Mn2Ta2CSi2 [I4/mmm] was studied in HSE06 (remark: doubtful; without LO-TO splitting), where its top optical phonon equals 812 cm⁻¹.
ordered Zr<sub>0.8</sub>Ti<sub>0.2</sub>N [No. 166] was studied in r²SCAN, where its density of states within about 0.2 eV of the Fermi level equals 0.356 states/eV per atom.
Within vdW-DF-C09, Co<sub>6</sub>NiTa<sub>2</sub>Sn<sub>2</sub> [No. 156] is found to have a density of states within about 0.4 eV of the Fermi level of 1.122 states/eV per atom.
Within HSE06, C<sub>5</sub>H<sub>10</sub>N<sub>2</sub>NiO<sub>8</sub> [No. 2] (at p = 2 GPa) is found to have a largest spin moment on one atom of 1.756 μB.
Within PBEsol, La<sub>2</sub>CoO<sub>4</sub> [No. 64] (non-spin-polarized) is found to have a density of states within about 0.4 eV of the Fermi level of 0.385 states/eV per atom and an energy relative to the ferromagnetic start of 181.9 meV per Co atom.
Y2V2O7 [Fd-3m] (+0.75% biaxial strain in the (111) plane) was studied in r²SCAN, where its volume equals 11.5 Å³ per atom.
H2InCl5 [P1] (on the lattice of H2GaCl5) was studied in GAM, where its theoretical band gap equals 3.73 eV.
BaSr<sub>2</sub>MgBi<sub>2</sub>O [No. 107] was studied in r²SCAN, where its energy of formation equals -1.44 eV per atom.
Within r2SCAN+D3(BJ), Zr<sub>2</sub>Sn<sub>3</sub>S<sub>4</sub>Se<sub>6</sub> [No. 156] is found to have an energy of formation of -0.97 eV per atom.
C<sub>6</sub>H<sub>6</sub>BFO<sub>2</sub> [No. 14] (biaxial ε<sub>∥</sub> = -1%, (010) plane) was studied in HSE06+D3, where its theoretical band gap equals 4.94 eV.
ZnBi<sub>2</sub> [No. 164] (+5.4% [1-100]/[0001] shear strain) was studied in PBEsol (remark: doubtful: the cells may differ in a second way, such as a distortion that only some of them made, so their differences needn't come from the stated change), where its density of states within about 0.2 eV of the Fermi level equals 0.450 states/eV per atom.
ordered Cs<sub>1.5</sub>Rb<sub>0.5</sub>Se [No. 115] was studied in LDA, where its elastic constant C33 equals 27.63 GPa, its elastic constant C44 equals 2.16 GPa, its Poisson's ratio (Hill average) equals 0.396, its longitudinal speed of sound in a polycrystal equals 2.385 km/s, its transverse speed of sound in a polycrystal equals 0.991 km/s and its elastic Debye temperature equals 94.50 K.
Within PBEsol+SOC, NpNi<sub>2</sub>Pb<sub>2</sub> [No. 139] is found to have a density of states within about 0.4 eV of the Fermi level of 1.784 states/eV per atom, a largest spin moment on one atom of 3.586 μB and a largest orbital moment on one atom, in size of 3.934 μB.
Within PBEsol, Cu2GeS4Zn [Aem2, #39] is found to have a hole mass (harmonic mean over directions) of 0.632 m_e and an energy relative to the I-42m order of 3.769 meV/atom.
Within PBEsol, ordered CdSe<sub>0.5</sub>S<sub>0.25</sub>Te<sub>0.25</sub> [No. 1] (P1-ordered, unlike-pair fraction 60%) (remark: doubtful: it relaxed to a cell whose proportions differ from the given one's by over 8%) is found to have an energy relative to the Cm order of -3.903 meV/atom.
Within r²SCAN, TiNb<sub>5</sub>NiPt [No. 25] (+1.5% equibiaxial strain in (100), other strain components zero) is found to have a mean distance to the nearest neighbour of 2.627 Å, a shortest distance from Pt to its first shell of neighbours of 2.836 Å and a longest distance from Pt to its first shell of neighbours of 2.927 Å.